Simulation summary

In experiments on SiO2 (phase not stated), the band gap is 8.8 eV. When SiO2 [P6_322, #182] is calculated with PBE, the computed band gap Eg is 5.39 eV.
We ran SCAN on a two-dimensional structure of BiSbTe3 and found that its computed widest band gap in the vicinity of the Fermi level is 0.858 eV and its computed HOMO-LUMO gap is 0.858 eV.